DFT results

- HfZrSiGeO8 (space group I-4m2), +1.2% biaxial strain in the (001) plane: r²SCAN reciprocal of the direction-averaged inverse hole effective mass 2.540 m_0
- InGa$_{2}$P$_{2}$Sb (space group Imm2): GGA-PBE (remark: without LO-TO splitting) highest phonon wavenumber at q = 0 (without LO–TO splitting) 340 1/cm
- CuSn$_{2}$ (space group I4/mmm): TPSS density of states within about 0.2 eV of the Fermi energy 0.388 states/eV per atom, mean Fermi velocity ⟨v$_{F}$⟩ 9.980 10⁵ m/s
- Hf$_{3}$CrN$_{4}$ (space group Pm$\bar{3}$m): MACE-MPA-0 (machine-learned potential) bulk modulus B 243 GPa